Calculations on ZnCd₅S₂Te₄ (space group P3m1) with PET-OMAD-S (machine-learned potential) yield a bulk modulus B_0 of 46 GPa.
With PBEsol, we obtain for GaZn₂V (space group P4/mmm) a bulk modulus B_0 of 137 GPa.
With PBEsol, we obtain for In₂Te (space group R-3m) (8 GPa) a density of states within about 0.2 eV of the Fermi energy of 0.330 states/eV per atom.
Calculations on Cd₃ZnSeTe₃ (space group Pmm2) with PET-MAD-S 1.6 (machine-learned potential) yield an E_f of -0.6 eV atom⁻¹.